LiMg$_{2}$Pt [R-3m, rhombohedral], In$_\text{Li}$, biaxial ε$_{∥}$ = +2% on (111), doping level 1/8; GGA-PBEsol; density of electronic states g(E) within roughly 0.4 eV on either side of the Fermi level: 0.350 states/eV per atom
GaAlN$_{2}$ [P3m1, trigonal], (11-20)-oriented surface, 7.9 Å thin film; GGA-PBE; avg. NN distance r$_{NN}$: 1.871 Å; height difference between the highest and lowest nuclei in the film: 6.463 Å; shortest interatomic distance d$_{min}$: 1.802 Å
Bi$_{2}$Sb$_{4}$Te$_{9}$ [C2/m, monoclinic]; PBE+D3(BJ); unit-cell edge length a: 20.16 Å; b-axis lattice constant: 4.309 Å; unit-cell parameter c: 14.11 Å; density: 7.061 g cm⁻³; avg. NN distance r$_{NN}$: 3.041 Å; angle between the a and c axes of the conventional cell: 128.0 degrees
ZnGeN2 [R3m], Si substituting for N (next to 1 Ge and 3 Zn), under -0.8% of biaxial strain in the (0001) plane (on the ordered crystal's own axes), 1 in 14; PBE+D3 (remark: doubtful: the moment doesn't fit the electron count, so bands are partly filled on this k-mesh); total spin moment per cell: 1.156 Bohr magnetons; maximum atom-resolved spin moment: 0.391 Bohr magnetons